{"formula": "Cu vacancy on Al/Cu-terminated D513 Cu2Al3(11-20)", "case": "bulk-terminated surface", "xc": "RPBE + transition-state theory with r2SCAN vibrations", "remark": "the same calculation in r2SCAN missed its lab check on pure metals' adatoms; this ideal face wouldn't be stable in equilibrium", "log10 of the defect diffusion coefficient along [001] in cm²/s at 300 °C": -10.1, "base-10 logarithm of the surface mass-transport coefficient δD in cm³ s⁻¹ in the [001] direction at 100 °C, stoichiometric material": -27.5, "base-10 logarithm of the surface mass-transport coefficient δD in cm³ s⁻¹ in the [001] direction at 300 °C, stoichiometric material": -21.1, "base-10 logarithm of the surface mass-transport coefficient δD in cm³ s⁻¹ in the [001] direction at 400 °C, stoichiometric material": -19.4}
{"formula": "Mo", "sg": "Im-3m", "case": "freestanding 2.37 nm (100) film, d = 15 ML, current parallel to [011], T = 300 K", "xc": "PBEsol + non-self-consistent spin-orbit coupling on rescaled r2SCAN geometries", "remark": "not checked against measurements", "Sharvin conductance per width GSh/W at a Fermi-level offset of -0.2 eV [G₀/nm]": 23.3, "Sharvin conductance per width GSh/W at a Fermi-level offset of -0.1 eV [G₀/nm]": 22.5, "Sharvin conductance per width GSh/W at a Fermi-level offset of +0.1 eV [G₀/nm]": 25.5, "Sharvin conductance per width GSh/W at a Fermi-level offset of +0.2 eV [G₀/nm]": 27.8}
{"formula": "gaseous MoF(OH)⁻", "case": "sextet, anion of: fluoro(hydroxo)molybdenum", "xc": "PBE0-D3(BJ)//ωB97X-D3(BJ)", "remark": "the doublet is spin-contaminated, so the true gap may differ much; a ground state's spin is unsure", "spin-state splitting E_doublet − E_sextet (electronic energies) [eV]": 0.71}
{"formula": "CH3CH2CH2CH on Si-terminated TiSi(210) (b < c < a setting)", "xc": "rev-vdW-DF2", "q_ads (Bader) [e]": -1.14, "adsorption-induced work function change at a coverage of one adsorbate per 0.97 nm² [eV]": -0.54, "highest adsorbate normal-mode frequency (harmonic approximation) [cm-1]": 3013}
{"formula": "anatase (TiO2)", "case": "selenium substitutional on oxygen", "xc": "HSE06 hybrid DFT", "remark": "a further charge may be stable", "maximum stable charge state, q_max [e]": 6, "lowest stable charge state [e]": 0.00}
{"formula": "NH on the silicon-terminated IrSi(011) surface, Miller index referred to axes b < a < c", "xc": "RPBE//rev-vdW-DF2", "remark": "the same calculation in rev-vdW-DF2 missed its lab check", "formation energy relative to NH3(g) and H2(g) [eV]": 0.92}
{"formula": "α-quartz SiO2", "case": "interstitial carbon atom, total magnetization (μB): 0 for q = 0, 1 for q = -1", "xc": "HSE06 hybrid DFT", "remark": "such values missed their lab check", "ΔE_rel at q = 0, initial geometry q = -1 [eV]": 2.21, "ΔE_rel at q = -1, initial geometry q = 0 [eV]": 1.68}
{"formula": "Al2Au", "sg": "Fm-3m", "case": "fluorite lattice, pulled along [111], free to deform laterally and in shear", "xc": "DFT (PBEsol)", "remark": "the same calculation in r2SCAN missed its lab check", "ideal tensile strength σ_ideal at the first Cauchy stress maximum [GPa]": 15.6}
{"formula": "monoclinic HfO2", "case": "carbon–nitrogen defect pair (C_O–N_O), charge +2, spin 1/2, on the O site with 3 Hf at a mean 2.08 Å and the O site with 3 Hf at a mean 2.08 Å, about C1 symmetry, nucleus: C with 1 N at 1.24 Å and 2 Hf at 2.27 to 2.38 Å, part of the defect and with the most spin", "xc": "HSE06 hybrid DFT", "¹³C hyperfine A-tensor eigenvalue closest to zero [MHz]": -20.6, "middle principal component of the carbon-13 HFC tensor (ordered by magnitude) [MHz]": -21.8, "¹³C hyperfine principal value Azz (largest in magnitude) [MHz]": 100, "core contribution to A_iso(¹³C) [MHz]": -45.0}
{"formula": "the reaction CHNH2* → CNH2* + H* on Si-terminated Mo3Si(110)", "xc": "harmonic transition-state theory on r2SCAN+rVV10//rev-vdW-DF2", "remark": "the same calculation in rev-vdW-DF2 missed its lab check on barriers", "log10 of the forward rate coefficient in s⁻¹ at 200 °C": 3.2, "log10 of the forward rate coefficient in s⁻¹ at 300 °C": 5.0, "log10 of the forward rate coefficient in s⁻¹ at 400 °C": 6.3, "log10 of the reverse rate coefficient in s⁻¹ per surface site at 300 °C, for unit coverages of the reacting species": 9.4}
{"formula": "a-InZnO (In:Zn = 1:3)", "case": "Zn atom (bonded to 4 O; 2.95 Å from the defect) at an O vacancy (charge +2; the missing O was bonded to 3 In and 1 Zn; nearest metals In at 2.0 Å, In at 2.2 Å, In at 2.6 Å, Zn at 2.8 Å and Zn at 2.9 Å)", "xc": "LAK on r2SCAN geometries", "remark": "such values missed their lab check; a learned potential made the glass; includes a lasting rearrangement of the glass", "zinc-67 quadrupolar coupling C_Q [MHz]": 21.5}
{"formula": "the gas-phase reaction SnMe3I → SnMe2I + Me", "xc": "a collision-limit estimate on r2SCAN-D4//PBE0-D3(BJ)", "remark": "not checked against measurements", "maximum possible log10 k∞ at 200 °C, k∞ in s⁻¹": -9.5, "maximum possible log10 k∞ at 300 °C, k∞ in s⁻¹": -4.6, "maximum possible log10 k∞ at 400 °C, k∞ in s⁻¹": -1.1}
{"formula": "reaction MoF3Cl2(g) + e⁻ → MoF2Cl2⁺(g) + F(g) + 2e⁻", "xc": "B2GP-PLYP-D3(BJ)//ωB97X-D3(BJ)", "remark": "not checked against measurements", "thermochemical onset at 0 K [eV]": 12.66}
{"formula": "amorphous InGaZnO4 with 6.9 OH groups/nm²", "case": "surface In atom (bonded to 5 O, and to Cl of the adsorbate; 1.2 Å below the adsorbate-free surface's top heavy atom) beside reacted TaCl5 (split into Cl4Ta (on In and O) and Cl (on Ga)), coverage = 0.86/nm2", "xc": "r2SCAN on r2SCAN+rVV10 geometries", "remark": "one small patch, and a learned potential made the glass; the surface is metastable, as it has a lower form; other products may be lower", "ground-state partial charge on In from Bader analysis [e]": 1.95, "In Bader charge (core-hole state, incl. hole charge) [e]": 2.38}
{"formula": "the gas-phase ion-pair formation e⁻ + Ta(NtBu)F → Ta(NtBu)⁺ + F⁻ + e⁻", "xc": "B2GP-PLYP-D3(BJ)//ωB97X-D3(BJ)", "remark": "not checked against measurements; a ground state's spin is unsure", "thermochemical onset at 0 K [eV]": 9.49}
{"formula": "wurtzite AlN alloyed with Sc at 27.1% of the cation sites", "case": "zero pressure, one Al35Sc13N48 SQS, single-domain state", "xc": "r2SCAN+rVV10", "piezoelectric modulus d33 [pm/V]": 15.6, "piezoelectric modulus d31 [pm/V]": -5.8, "piezoelectric modulus d15 [pm/V]": -2.5, "effective piezoelectric coefficient d33,f of a clamped film along c [pm/V]": 9.29}